Computed values

We ran r2SCAN on ZnSbF₅ [Cc] and found that its C46 is 3.3 GPa.
We ran r2SCAN on Zr2Zn3Al [Pmm2] and found that its heat of formation is -0.43 eV atom⁻¹.
We ran r2SCAN on La₆AuZn₅ [Immm] and found that its C44 is 30.7 GPa, its C55 is 17.5 GPa and its C66 is 34.1 GPa.
We ran r2SCAN on Hf₂Cu₂Ga₃ [C2/m] and found that its Hf 5d orbital occupancy per atom is 3.1, its centre of gravity of the occupied Hf 5d states with respect to the Fermi energy is -2.38 eV, its Cu 3d orbital occupancy per atom is 9.6, its centre of gravity of the occupied Cu 3d states with respect to the Fermi energy is -3.85 eV, its Ga 4s orbital occupancy per atom is 1.0 and its centre of gravity of the occupied Ga 4s states with respect to the Fermi energy is -7.40 eV.
When NaNi(SO₄)F [C2/c] is calculated with r2SCAN+U shifted to the HSE06 gap, the energy at which direct absorption first reaches 1 per micrometre is 5.84 eV, the calculated energy difference ΔE (absorption onset minus band gap) is 0.08 eV, the energy at which direct absorption first reaches 10 per micrometre is 6.26 eV, the absorption coefficient at 589 nm from direct transitions is 0.00 per μm and the ideal PCE at 0.5 μm absorber thickness (direct transitions only) is 0.0 %.
We ran r2SCAN+rVV10 shifted to the HSE06 gap on monoclinic cesium trichlorostannate [P2₁/c] and found that its RI at 589 nm (along b) is 1.90, its refractive index n for 589 nm light polarised normal to (001) is 1.95 and its n (E ∥ a, λ = 589 nm) is 2.05.
We ran r2SCAN+rVV10 on C₁₆H₂₈Cl₂Pt [P1̄] and found that its calculated energy gap is 2.88 eV.
When AgCuPdF₆ [P4₂nm] is calculated with r2SCAN+U, the orbital-resolved DOS at EF for Ag 4d (eV⁻¹ per Ag atom) is 0.67, the orbital-resolved DOS at EF for Cu 3d (eV⁻¹ per Cu atom) is 0.063, the orbital-resolved DOS at EF for Pd 4d (eV⁻¹ per Pd atom) is 0.45 and the orbital-resolved DOS at EF for F 2p (eV⁻¹ per F atom) is 0.10.
When Na₃NiO₃ [P1̄] is calculated with r2SCAN+U, the average nickel spin moment with its induced spin polarisation included is 3 μ_B.
When BaPdIn₃ [Cmcm] is calculated with r2SCAN, the absolute value of the nuclear quadrupole coupling constant of palladium is 53.7 MHz and the highest ν_NQR(Pd) is 15.4 MHz.
When FrCr₃S₅ [C2/m] is calculated with r2SCAN shifted to the HSE06 gap, the calculated energy difference ΔE (absorption onset minus band gap) is 0.19 eV, the energy at which direct absorption first reaches 10 per micrometre is 2.40 eV, the absorption coefficient at 589 nm from direct transitions is 0.19 per μm and the ideal PCE at 0.5 μm absorber thickness (direct transitions only) is 17.5 %.
We ran r2SCAN+U on Ca₂FeIrO₆ double perovskite and found that its calculated energy gap is 0.18 eV.